Simulation summary

## β-Si₃N₄, magnesium–phosphorus defect pair (Mg_Si–P_Si), most favourable atomic arrangement for each defect charge
DD-r2SCAN results
remark: not checked against measurements
transition level above valence band (0/-1): 1.49 eV
pressure coefficient of the transition level's height above the valence band (0/-1): -1 meV/GPa
pressure coefficient of the transition level's depth below the conduction band (0/-1): 15 meV/GPa

## ordered Hf₀.₅Zr₀.₅O₂ (Pc), gallium–nitrogen defect pair (Ga_Hf–N_O), ordered alloy, lowest-energy configuration for each charge state
DD-r2SCAN results
remark: its two charges lie on unlike sites or axes; not checked against measurements
transition level above valence band (+2/+1): 2.16 eV
pressure coefficient of the transition level's height above the valence band (+2/+1): 3 meV/GPa
pressure coefficient of the transition level's depth below the conduction band (+2/+1): 10 meV/GPa

## Al₇BN₈ (Cm), substitutional chromium impurity at the boron site, chemically ordered alloy
r2SCAN with HSE06 band edges results
remark: less sure for a partly filled d or f shell; the host's gap may be too narrow; this method missed its lab check
transition level above valence band (+2/+1): 0.47 eV
transition level below conduction band (+2/+1): 4.62 eV
transition level above valence band (+1/0): 2.38 eV
transition level below conduction band (+1/0): 2.71 eV
transition level above valence band (0/-1): 3.37 eV
transition level below conduction band (0/-1): 1.72 eV

## hexagonal La2O3 (P-3m1), Au on La's site
G0W0 from r2SCAN + r2SCAN relaxation energies results
remark: spin-orbit coupling matters here, and is left out; less sure for a partly filled d or f shell; r2SCAN misplaces the host's 4f levels; the carriers may be the host's own; a charge may not be stable; the host's gap may be too narrow; not converged with the cell's size; not checked against measurements
transition level above valence band (+4/+3): 0.41 eV
transition level above valence band (+3/+2): 0.35 eV
transition level above valence band (+2/0): 0.97 eV

## zinc-blende GaP (F-43m), Zr on Ga's site, net spin 0 μB at charge +1 and 1 μB at charge 0
r²SCAN results
remark: this method missed its lab check
transition level above valence band (+1/0): 1.07 eV
transition level below conduction band (+1/0): 0.77 eV

## diamond cubic Si (Fd3̄m), zinc–nickel defect pair (Zn_Si–Niᵢ), most favourable atomic arrangement for each defect charge
DD-r2SCAN results
remark: the spin is unsure
transition level above valence band (0/-1): 0.58 eV
pressure coefficient of the transition level's height above the valence band (0/-1): 16 meV/GPa
pressure coefficient of the transition level's depth below the conduction band (0/-1): -33 meV/GPa

## wurtzite GaN, silicon–nitrogen defect pair (Si_Ga–Nᵢ), most favourable atomic arrangement for each defect charge
DD-r2SCAN results
remark: not checked against measurements
transition level above valence band (+1/0): 2.07 eV
pressure coefficient of the transition level's height above the valence band (+1/0): -3 meV/GPa
pressure coefficient of the transition level's depth below the conduction band (+1/0): 41 meV/GPa

## MgO (magnesium oxide) (Fm3̄m), substitutional nickel impurity at the magnesium site, net spin moment: 0 μB for charge +2, 1 μB for charge +1
HISS results
remark: this method missed its lab check
transition level above valence band (+2/+1): 0.82 eV
transition level below conduction band (+2/+1): 6.99 eV

## zinc-blende GaAs (F4̄3m), substitutional tantalum impurity at the gallium site, net spin moment: 0 μB for charge +2, 1 μB for charge +1
HSE06 results
transition level above valence band (+2/+1): 0.15 eV
transition level below conduction band (+2/+1): 1.20 eV

## Mg-for-Sn substitution in a freestanding 1T-phase SnSe₂ monolayer
HSE06 results
remark: one charge is never the lowest in HSE06 (negative U); a charge is only barely stable; such values missed their lab check
transition level above valence band (-1/-2): 1.11 eV
transition level below conduction band (-1/-2): 0.41 eV
transition level relative to the vacuum level (-1/-2): -5.47 eV

## rhenium substituting for tungsten next to one hydrogen adatom in free-standing monolayer 2H-WSe₂
dielectric-dependent range-separated hybrid r2SCAN results
remark: the same atoms are lower as another defect; a charge is only barely stable; such values missed their lab check
transition level above valence band (+2/+1): 0.12 eV
transition level below conduction band (+2/+1): 2.46 eV
transition level relative to the vacuum level (+2/+1): -5.65 eV

## wurtzite ZnO (P6₃mc), substitutional platinum impurity at the zinc site, most favourable atomic arrangement for each defect charge
DD-r2SCAN results
remark: the spin is unsure; not checked against measurements
transition level above valence band (+1/0): 2.26 eV
pressure coefficient of the transition level's height above the valence band (+1/0): -4 meV/GPa
pressure coefficient of the transition level's depth below the conduction band (+1/0): 19 meV/GPa

## zinc-blende GaSb (F4̄3m), substitutional nickel impurity at the gallium site, net spin moment: 2 μB for charge -1, 1 μB for charge -2
HSE06 results
transition level above valence band (-1/-2): 0.60 eV
transition level below conduction band (-1/-2): 0.16 eV

## zinc-blende ZnSe (F4̄3m), substitutional titanium impurity at the zinc site, most favourable atomic arrangement for each defect charge
HSE06 results
remark: not checked against measurements
transition level above valence band (+1/0): 1.37 eV
pressure coefficient of the transition level's height above the valence band (+1/0): -3 meV/GPa
pressure coefficient of the transition level's depth below the conduction band (+1/0): 75 meV/GPa
measured: ZnSe (F-43m): defect level above the valence band = 1.75 eV (for Ti, donor (0/+), substitutional on cation site)

## C (Fd3̄m), yttrium substitutional, net spin moment: 1 μB for charge 0, 0 μB for charge -1
HSE06 results
transition level above valence band (0/-1): 2.37 eV
transition level below conduction band (0/-1): 2.93 eV

## As-for-Se substitution in a freestanding 1T-phase HfSe₂ monolayer
r2SCAN+rVV10 results
remark: such values missed their lab check
transition level above valence band (+1/-1): -0.03 eV
transition level below conduction band (+1/-1): 0.98 eV
transition level relative to the vacuum level (+1/-1): -5.92 eV